First-principles data

With r2SCAN on HSE06 geometries, we obtain for a V(O)-V(O) pair in hexagonal La₂O₃ (charge -2, spin 1, on the O site with 6 La at a mean 2.73 Å and the O site with 4 La at a mean 2.39 Å, about Cs symmetry, nucleus: La with 7 O at 2.35 to 2.80 Å, 5.36 Å from the atom with the most spin, mean of 2 alike) (remark: hardly checked against measurements for such a metal; the orbital term is left out, and may be large; the isotropic part lacks core polarization) a ¹³⁹La Fermi contact hyperfine coupling of -8.87 MHz and an anisotropic ¹³⁹La hyperfine coupling constant b (A∥ = a + 2b) of 0.76 MHz.